Formula & Space group & Case & Method & Calculated smallest direct gap [eV] \\
\hline
ordered AlSe₀.₆₂₅S₀.₃₇₅ & P3m1 & at the lattice parameters of Ga₈Se₅S₃ & HSE06@PBE & 2.904 \\